Calculated properties

r2SCAN gives diffusion of the Ti vacancy along the Σ3 (111)[1-10] symmetric tilt grain boundary in rock-salt TiN (remark: not checked against measurements) an energy change on moving the defect from bulk TiN to the boundary (negative if energetically favourable) of 0.12 eV.